Q: What does DFT-HSE06 give for P2S6Ti (space group Fdd2)?
A: The electronic contribution to the dielectric constant is 5.06, the optical index n is 2.25, the birefringence δ is 0.508, the below-gap reflectance is 0.148 and the electronic dipole polarizability is 32.6 Å³ per formula unit.

Q: What does DFT-r2SCAN give for LaSb5O12 (space group R-3m)?
A: The total (electronic + ionic) dielectric constant is 12.1.